DFT results

formula & symmetry & case & theory & remark & net moment [μB/atom] \\
\hline
orthorhombic HfTiZr$_{2}$Co$_{2}$Si$_{4}$ & No. 21 & - & DFT (LDA) & - & 0.15 \\
monoclinic Co$_{3}$CuNi & No. 8 & - & DFT (LDA) & - & 1.15 \\
monoclinic CrRu$_{2}$ & No. 12 & (001) surface plane, 18.1 Å film & DFT (LDA) & - & 0.14 \\
Co2Pd3 & R-3m & (10-11) surface, 6.9 Å film & DFT-PBEsol & - & 0.91 \\
USbTe & P4/nmm & (100) surface, 4.2 Å film & DFT-PBEsol & - & 0.96 \\
AgTl2VCl6 & - & (10-10) film, about 12 Å thick (on the ordered crystal's own axes), with F for the outermost Cl & DFT-HSE06 & - & 0.20 \\
MoCo2Ni & I-4m2 & - & DFT-r2SCAN & - & 0.65 \\
rhombohedral MgCoO$_{3}$ & No. 148 & (0001) surface plane, 18.0 Å film & vdW-DF & - & 0.20 \\
orthorhombic Fe$_{5}$Al$_{6}$ & No. 71 & (001) surface plane, 11.8 Å film & DFT-PBEsol & - & 0.51 \\
CrIr$_{4}$ & - & (110)-oriented film, about 8 Å thick ({210} on the underlying cubic axes), with Au for the outermost Ir & DFT (LDA) & - & 0.17 \\
Ti2ZrMoTe8 & P2/m & sheet, 1 layer & DFT-HSE06 & not the ground state & 0.21 \\
monoclinic CuSO$_{4}$ & No. 11 & freestanding sheet, 2 layers & r²SCAN+D4 & not the ground state & 0.17 \\
hcp Ni & - & (11$\bar{2}$0) surface plane, 4.9 Å film & DFT-PBEsol & - & 0.71 \\
tetragonal Ta$_{2}$Nb$_{2}$CrN$_{5}$ & No. 107 & (110) surface plane, 8.6 Å film & DFT-HSE06 & not the ground state & 0.27 \\
orthorhombic W$_{2}$VSnS$_{8}$ & No. 44 & - & DFT-r2SCAN & - & 0.10 \\
tetragonal Ni$_{8}$In & No. 139 & - & BEEF-vdW & - & 0.34 \\
tetragonal LaMn$_{2}$GeSi & No. 107 & (100) surface plane, 4.0 Å film & DFT-HSE06 & - & 1.61 \\
MgNbCo2 & - & (110) film, about 11 Å thick, with Ga for the outermost Mg & DFT-r2SCAN & - & 0.49 \\
orthorhombic CoPt$_{2}$Cu$_{4}$ & No. 71 & (010) surface plane, 3.6 Å film & DFT-r2SCAN & - & 0.37 \\
tetragonal Co$_{2}$NiCu$_{2}$ & No. 107 & (110) surface plane, 6.9 Å film & DFT-r2SCAN & - & 0.89 \\
(100) RuRb$_2$Cl$_5$Br surface & I4mm & 7.0-Å-thick slab & WC & - & 0.22 \\
Mg$_{6}$MnGa$_{2}$ & - & (10$\bar{1}$0)-oriented film, about 14 Å thick (on the ordered crystal's own axes), with In for the outermost Ga & DFT (LDA) & - & 0.39 \\
tetragonal TaFe$_{2}$Pt & No. 119 & (100) surface plane, 3.7 Å film & DFT-r2SCAN & - & 1.15 \\
trigonal Co$_{2}$Pd$_{3}$Ni & No. 156 & (11$\bar{2}$0) surface plane, 6.6 Å film & DFT-r2SCAN & - & 0.96 \\